Computed values

formula & symmetry & system & theory & remark & result \\
\hline
amorphous InGaZnO$_{4}$ (a-InGaZnO$_{4}$) & - & O atom (neighbours Ga at 1.88 Å (which has 5 O), Zn at 1.93 Å (5 O), In at 2.13 Å (6 O)), defect-free, melt-quenched sample 7 & LAK ΔSCF on r2SCAN geometries & not checked against measurements; a learned potential made the glass & O 1s BE shift vs. mean O BE of the defect-free film -0.94 eV \\
amorphous In-Ga oxide (In:Ga = 1:2) & - & O atom (neighbours Ga at 1.83 Å (which has 4 O), In at 2.05 Å (5 O), In at 2.14 Å (6 O); 2.39 Å from the defect) at an O vacancy holding two H (charge 0; as two H on metals; the missing O was bonded to 4 Ga; nearest metals Ga at 1.6 Å, Ga at 2.1 Å, Ga at 2.3 Å, Ga at 2.3 Å and Ga at 3.2 Å) & LAK ΔSCF on r2SCAN geometries & not checked against measurements; a learned potential made the glass & O 1s BE shift vs. mean O BE of the defect-free film -0.12 eV \\
β-Si$_{3}$N$_{4}$(0001) slab terminated by 6.0 NH$_{2}$ and 6.0 NH per square nanometer of surface & - & O atom (in CH3O3S, which has no bond to the surface; bonded to S; accepting an H bond from N; one of 3 alike) of reacted MeSO3H (split into CH3O3S (with no bond to the surface) and H (on N)), adsorbed at an areal density of 0.67/nm² & PBEsol ΔSCF on r2SCAN+rVV10 geometries & not checked against measurements; other products may be lower & O 1s binding energy shift relative to O bonded to S in gas-phase methanesulfonic acid -3.08 eV \\
(001)-oriented monoclinic HfO$_{2}$ on amorphous SiO$_{2}$ & - & O atom (bonded to 1 Si at 1.61 Å and 2 Hf at 2.20 to 2.34 Å; 4.7 Å from the defect's centre; 0.2 Å into the monoclinic HfO2 from the interface) at an O vacancy with 2 La in place of 2 Hf beside it (charge -2; 1.0 Å into the monoclinic HfO2 from the interface) in a stack & PBEsol ΔSCF on HSE06 geometries & atoms' shifts narrowly missed their lab check; one small model of the interface; includes a wider rearrangement of the stack & O 1s core-level shift relative to the mean binding energy inside the defect-free monoclinic HfO$_{2}$ 0.09 eV; O 1s core-level shift in the initial-state approximation, referenced to the average over interior sites of defect-free m-HfO$_{2}$ -0.58 eV; final-state binding-energy shift ΔE$_{final}$ of O 1s w.r.t. the interior average of pristine monoclinic-phase HfO$_{2}$ 0.67 eV \\
rutile SnO2 & P42/mnm & N on O's site next to interstitial H, charge 0, atom: O with 3 Sn at 2.04 to 2.08 Å, 2.7 Å from the defect & r2SCAN ΔSCF & such values missed their lab check & E$_{B}$(O 1s) − E$_{B}$(O 1s, perfect crystal) -0.16 eV; initial-state component of the oxygen 1s XPS chemical shift, referenced to the defect-free host -0.13 eV; screening contribution to the O 1s binding-energy shift with respect to the pristine crystal -0.03 eV \\
rock-salt magnesium monoxide & - & substitutional F impurity at the O site (F$_{\mathrm{O}}$), charge +1, atom: O with 6 Mg at 2.08 to 2.14 Å, 2.9 Å from the defect & HSE06 ΔSCF on r2SCAN geometries & such values missed their lab check & E$_{B}$(O 1s) − E$_{B}$(O 1s, perfect crystal) 0.48 eV \\
amorphous In-Ga oxide (In:Ga = 1:1) & - & O atom (of a hydroxyl; neighbours Ga at 1.95 Å (which has 5 O), In at 2.37 Å (4 O), In at 2.39 Å (6 O); H at 0.983 Å; 0.98 Å from the defect) at interstitial H (charge -1; as a hydroxyl; nearest metals Ga at 2.5 Å, In at 2.7 Å, Ga at 2.8 Å, In at 3.1 Å and Ga at 3.3 Å) & LAK ΔSCF on r2SCAN geometries & a learned potential made the glass; it may ionize in a larger cell; metals trap two of the electrons, and in HSE06 such forms are almost never as stable as charge +1; includes a lasting rearrangement of the glass; without the cell's charged background, about 0.2 eV higher per unit of positive charge & O 1s BE shift vs. mean O BE of the defect-free film 0.60 eV \\
OH-terminated m-HfO$_{2}$($\bar{1}$11) (terminal OH: 2.3 nm⁻², bridging OH: 2.3 nm⁻²) & - & O atom (bonded to H and O, and to Hf of the surface; donating an H bond to O) of intact adsorbed H2O2, adsorbed at an areal density of 0.76/nm² & PBEsol ΔSCF on r2SCAN+rVV10 geometries & not checked against measurements; less sure, as electrons probably drifted into a level that the hole pulls down & O 1s XPS chemical shift vs. O bonded to both H and O in the free H$_{2}$O$_{2}$ molecule -2.24 eV \\